Computed values

| Compound | Symmetry | Case | Method | Remark | Result |
|---|---|---|---|---|---|
| Ba<sub>2</sub>Ag<sub>4</sub>Sn<sub>3</sub>Ge | P-4m2, no. 115 | Ag<sub>Sn</sub><sup>0</sup> (4-fold site), 30-atom cell, chemical potentials of the pure elements | HSE06 | doubtful: it includes the strain energy of another functional's geometry | formation energy 0.5 eV |
| CdZn<sub>2</sub>SeTe<sub>2</sub> | I-4m2, no. 119 | - | LDA | - | electron effective mass 0.05 mₑ |
| selenium monosulfide (SeS) | P2<sub>1</sub>2<sub>1</sub>2<sub>1</sub>, no. 19 | - | r2SCAN+D3(BJ) | - | lattice constant a 6.803 angstrom; unit-cell edge length b 7.367 angstrom; lattice parameter c 8.440 angstrom |
| Fe<sub>2</sub>Co<sub>3</sub> (0001) surface | R-3m, no. 166 | 8.1 Å thick film | LDA | - | net magnetic moment μ 2.1 μB/atom |
| VWSi<sub>4</sub> | P4/mmm, no. 123 | - | PET-MAD-S 1.6 (machine-learned potential) | - | formation energy per atom -0.4 eV/atom |
| zinc-blende indium monoantimonide | - | Pd<sub>In</sub>, 1 out of 16 | PBEsol | doubtful | ΔE<sub>sub</sub> 0.6 eV |
| Ca<sub>2</sub>ZnN<sub>2</sub> (100) surface | I4/mmm, no. 139 | 5.3 Å thick film | r2SCAN | - | vacuum work function 3.6 eV |
| Hf<sub>2</sub>ZrNbN<sub>4</sub> (11-20) surface | R-3m, no. 166 | 4.7 Å thick film | PBEsol | - | mean density of states in a window of roughly ±0.2 eV centred on E<sub>F</sub> 0.615 states/eV per atom |